At the DFT-HSE06 level, Ti_Hf in m-hafnium dioxide (spin-1/2 center with charge +1 and roughly C1 symmetry) shows a total hafnium spin population of -0.03 electrons, a total oxygen spin population of 1.06 electrons and a total titanium spin population of -0.03 electrons.